Calculated properties

A (100)-oriented surface of CsTiSeS$_{2}$ (No. 2) (5.4 Å thick) was studied in HSEsol+SOC, where its computed minimum direct band gap equals 2.175 eV.